r2SCAN+rVV10 gives an uncharged 180° domain wall in an SnS-type monolayer of Sn2STe (Sn and S above, Sn and Te below) (started on a row with a lower metal, two walls per 6 cells) (remark: not checked against measurements; the wall may be at a saddle, and functionals differ widely) a domain wall formation energy (< 0 when stripe domains are lower in energy) of 51.08 meV/Å and a ratio of the peak polar displacement between domain walls to that of the monodomain layer of 0.94.